Calculated properties

compound & space group & theory & result \\
\hline
BaMoCl$_{6}$ & R-3 & r²SCAN+U+rVV10 & formation energy -1.72 eV/atom \\
CsLi$_{2}$Br$_{3}$ & Pbcn & r²SCAN+rVV10 & electron effective mass 0.37 m_e \\
Sc$_{5}$HfPd$_{4}$ & P4/mmm & r2SCAN & absorption of a small sphere in water (400 to 700 nm) 30 μm²/μm³; absorption of a small sphere in water (700 to 1350 nm) 5.4 μm²/μm³ \\
TiPd$_{14}$In & P4/mmm & r2SCAN & quadrupole coupling size (In) 10.2 MHz; highest NQR line (In) 1.69 MHz \\
Na$_{2}$TlYBr$_{6}$ & R3 & HSE06 & computed least direct gap 4.89 eV; computed band gap with spin-orbit coupling 4.44 eV; computed least direct gap with spin-orbit coupling 4.51 eV \\
RaWO$_{4}$ & I4$_{1}$/a & r2SCAN & distance to the next valence band 0.00 eV \\
TaRh$_{6}$In$_{5}$ & Cmmm & r2SCAN & bulk modulus 178 GPa \\
VCoGa$_{5}$ & P4/mmm & r2SCAN & magnetic moment 0.00 μB/atom \\
NaBi$_{3}$O$_{2}$(PO$_{4}$)$_{2}$ & P1 & r2SCAN & electron effective mass 1.20 m_e \\
LiLaS$_{2}$ & P2$_{1}$/c & r2SCAN & distance to the next valence band 0.33 eV \\
V$_{5}$RhGa$_{2}$ & P-4m2 & r2SCAN & formation energy -0.40 eV/atom \\
Y$_{4}$AsP$_{2}$ & Cmcm & r2SCAN & states at the Fermi level 0.47 per eV per atom \\